Calculated properties

When Cu2Ge4MoV [P4mm] is calculated with r2SCAN (remark: doubtful), the bulk resistivity at room temperature is 78.6 uOhm cm.
When Al3CuGe2Y3 [P-62m] is calculated with r2SCAN, the bulk resistivity at room temperature is 38.6 uOhm cm.